Simulation summary

EtOH adsorbed on bare monoclinic ZrO2(001), coverage 0.93 per nm², intact by r²SCAN+rVV10 (remark: the surface is metastable, as it has a lower form; at best metastable, as a reacted form is lower in r2SCAN+rVV10) => shortest bond from adsorbate O to surface Zr 2.35 Å, shortest hydrogen bond (O-H···O, from the adsorbate's H to the acceptor) 1.72 Å, largest change in O-H bond length on adsorption 0.042 Å, largest change in C-O bond length on adsorption 0.035 Å, largest change in C-H bond length on adsorption -0.012 Å